- gas-phase dissociation AgCl(C2H4)⁻ → Ag(C2H4)⁻ (as loosely held pieces) + Cl: ωB97M-V//ωB97X-D3(BJ) (remark: not checked against measurements) dissociation energy at 0 K 3.83 eV
- Ga₂O₃ in the amorphous state, Ga atom (bonded to 5 O; to 4 O without the defect; 2.97 Å from the defect) at interstitial H (charge -1; as a hydroxyl; nearest metals Ga at 2.5 Å, Ga at 2.5 Å, Ga at 2.8 Å, Ga at 3.0 Å and Ga at 3.0 Å): DFT-r2SCAN (remark: not checked against measurements; a learned potential made the glass; metals trap two of the electrons, and in HSE06 such forms are almost never as stable as charge +1; includes a lasting rearrangement of the glass; without the cell's charged background, about 0.2 eV higher per unit of positive charge; with the core hole its sign may differ) initial-state Ga 1s binding-energy shift (relative to its element's mean in the defect-free film) -0.69 eV, initial-state Ga 1s binding-energy shift (relative to the same atom without the defect) -0.44 eV
- LuAlB₄ in #65, r2SCAN-optimized geometry with lattice parameters c < a < b: LAK mean Fermi velocity 8.81 ×10⁵ m/s
- dissociation of an isolated SiH₂(NH₂) molecule into SiH(NH₂) and H⁻ upon capture of a free electron: r2SCAN-D4//ωB97X-D3(BJ) (remark: not checked against measurements) thermochemical threshold energy at 0 K 1.72 eV
- formation of Mo(C₆H₆)(NH₂)* and H* from Mo(C₆H₆)(NH₃)* on the Mo/N-terminated β-Mo₂N(001) slab: optB88-vdW//rev-vdW-DF2 (remark: the same calculation in rev-vdW-DF2 missed its lab check; close to its periodic image, so may depend on the cell's size) activation barrier from the adsorbed reactant 0.97 eV
- dissociative ionization of gaseous GaH(OH)₂ by electron impact to give GaH(OH) + OH⁺ + 2 e⁻: B2GP-PLYP-D3(BJ)//ωB97X-D3(BJ) (remark: not checked against measurements) thermochemical threshold energy at 0 K 17.42 eV
- gas-phase reaction TaEt2 → TaEt + Et: PBE0-D3(BJ) Ta-C distance to the leaving ligand in the reactant 2.020 Å, total Wiberg-Mayer bond order to the leaving ligand 1.05, relaxed force constant of the bond that breaks 191 N/m, Bader charge on the leaving ligand in the reactant -0.51 e, electronic dissociation energy to unrelaxed fragments 353 kJ/mol
- β-Si₃N₄, iron interstitial defect (Feᵢ), spin-polarized, total moment 4 μB at charge state +2 and 3 μB at charge state +1: DFT-r2SCAN mass-weighted displacement ΔQ between the charge states (+2/+1) 0.76 amu^½ Å, largest displacement of an atom between the charge states (+2/+1) 0.06 Å
- HCl on Si(100)-(2×1) where every dimer carries one OH on one atom and one H on the other, the OH always on the same side of the row, non-dissociative adsorption, θ = 0.85 nm⁻²: r2SCAN+rVV10 net Bader charge on the adsorbate -0.04 e, vacuum level shift on adsorption 0.29 eV
- Bi₄I in #12, r2SCAN-relaxed structure, b < c < a: r2SCAN + SOC + Boltzmann transport with a constant mean free path (remark: the same calculation in r2SCAN missed its lab check; without dispersion, so weakly bound layers or chains may lie too far apart; the mean Hall coefficient's sign depends on the scattering that is assumed; so anisotropic that a polycrystal's value can lie far from the mean) ordinary weak-field Hall coefficient at 295 K (negative if electron-like) (averaged over directions) 22.7 ×10⁻¹⁰ m³/C
- gaseous GaHBr, name: bromohydridogallium: binary-encounter-Bethe (BEB) theory on Hartree-Fock orbitals with an ωB97M-V threshold (remark: not checked against measurements) peak total electron-impact ionization cross section 7.75 Å², electron energy at the peak of the ionization cross section 62 eV
- SiF₃-NH₂ + HF reaction in water (Si–N bond breaking, silicon nitride cluster model), plus 3 explicit H2O, etchant conc. 1 M, proceeding associatively: PBE0-D3(BJ)/SMD//B3LYP-D4 (remark: this method missed its lab check; ωB97M-V's Si-N barriers are far below those from measured etch rates) Gibbs energy barrier at 25 °C (largest rise from the reactants or any minimum reached first) 71.6 kJ/mol, log10 of the Eyring rate per bond in s⁻¹ (25 °C, 1 mol/L of etchant) 0.3
- missing oxygen atom in amorphous In-Ga-Zn oxide with In, Ga and Zn in the atomic ratio 5:1:3, sample-averaged value: HSE06 + transition-state theory with r2SCAN prefactors (remark: a learned potential made the glass; not checked against measurements) log10 of the defect's diffusivity in cm²/s (charge +2, at 100 °C) -20.2, log10 of the defect's diffusivity in cm²/s (charge +2, at 200 °C) -16.2, log10 of the defect's diffusivity in cm²/s (charge +2, at 300 °C) -13.6, log10 of the defect's diffusivity in cm²/s (charge +2, at 400 °C) -11.8
- amorphous 3:1:2 indium-gallium-zinc oxide, Zn atom (bonded to 4 O; 2.54 Å from the defect) at an O vacancy (charge +2; the missing O was bonded to 2 In and 2 Zn; nearest metals Zn at 2.1 Å, In at 2.4 Å, In at 2.5 Å, Zn at 2.5 Å and In at 3.2 Å): LAK on r2SCAN geometries (remark: such values missed their lab check; a learned potential made the glass) quadrupole coupling C_Q of ⁶⁷Zn 20.9 MHz
- an isolated pair of neutral Au and Pb atoms, lowest electronic state found, relative to the separate atoms: scalar-relativistic CCSD(T) (remark: not checked against measurements; lacks spin-orbit coupling, which matters here) interaction energy (2 Å apart) 2.096 eV, interaction energy (2.2 Å apart) -1.152 eV, interaction energy (2.4 Å apart) -2.315 eV
- gas-phase dissociation ZnEt(SiMe3) → ZnEt + SiMe3: B2GP-PLYP-D3(BJ)//ωB97X-D3(BJ) (remark: not checked against measurements) bond dissociation energy at 0 K 2.79 eV